formula  space group  case  functional  remark  result
trigonal NbMoCo₄  P3̄m1, #164  (101̄0) facet, 4.0 Å thin film  LDA+SOC  doubtful  total magnetic moment per atom 0.28 μB/atom
YLuF6  Fm-3m  -  DFT (PBEsol)  -  formation energy -4.06 eV per atom
hexagonal CaAl₂Si₂  P6₃/mmc, #194  germanium substitutional on silicon, 1 out of 12  SevenNet-l3i5 (machine-learned potential)  -  substitution energy E_sub -0.27 eV
tetragonal Ba₃Sn₂O₇  I4/mmm, #139  iron substitutional on tin, 1 out of 4  r2SCAN+rVV10  -  total spin magnetic moment of the cell 4 Bohr magnetons; maximum local spin moment 3.292 Bohr magnetons
Cs2NaCeCl6  Fm-3m  Ba substituting for Cs, 1 in 8  r2SCAN0  -  theoretical gap between the highest occupied and lowest unoccupied levels 0.714 eV; total spin magnetic moment of the cell 5 Bohr magnetons; maximum local spin moment 1.062 Bohr magnetons
rhombohedral Li₂NiO₆I  R3, #146  platinum substitutional on nickel, 1 out of 4  HSE06 hybrid DFT  doubtful: it includes the strain energy of another functional's geometry  substitution energy E_sub -1.06 eV
Tl2ReCl2Br4  C2/m  (001) surface, 5.9 Å film  optB88-vdW  not the ground state; doubtful: it includes the strain energy of another functional's geometry  surface energy 0.20 J m⁻²
monoclinic Ge₂PtSe₂Te₂  C2/m, #12  ultrathin sheet, N = 3 layers  HSE06+D3  -  theoretical direct band gap 0.944 eV
monoclinic KCdFCl₂  P2₁/m, #11  neutral potassium vacancy, periodic cell with 30 atoms  DFT (PBEsol)  -  total spin magnetic moment of the cell 0.994 Bohr magnetons; maximum local spin moment 0.132 Bohr magnetons
orthorhombic CdZnO₂  Pna2₁, #33  (100) facet, 5.9 Å thin film  r2SCAN+rVV10  -  EA 4.68 eV
HfTi₂O  -  slab model of the (100) surface, with a thickness of about 9 Å, orientation given in the ordered crystal's own axes  mBEEF  -  work function φ 4.06 eV
AuBiO₂  -  slab model of the (001) surface, ca. 12 Å thick, in the ordered crystal's own setting, outermost Bi sites occupied by Y  HSE06 hybrid DFT  -  theoretical direct band gap 3.226 eV
tetragonal Au₆CuIn₂  P4₂/mnm, #136  (001) facet, 6.0 Å thin film  HSE06 hybrid DFT  doubtful  density of states within about 0.2 eV of the Fermi energy 0.303 states/eV per atom
monoclinic CdHgGeTe₄  C2, #5  -  DFT (PBEsol)  -  mean atomic volume 33.6 Å3/atom
Mg3IrCu2  P-3m1  (10-10) surface, 7.6 Å film  r2SCAN meta-GGA  -  work function φ 3.42 eV
hexagonal SrMgZn  P6̄m2, #187  (112̄0) facet, 9.6 Å thin film  r2SCAN meta-GGA  -  density of states within about 0.2 eV of the Fermi energy 0.909 states/eV per atom